First-principles data

Task: estimate the PBEsol result for LiYRhAs (F-43m) (lattice parameters set to LiYRhSb values).
Answer: theoretical band gap Eg 0.0 eV

Task: estimate the HSE06 result for Pt2AgGa2 (P-3m1).
Answer: theoretical band gap Eg 0.0 eV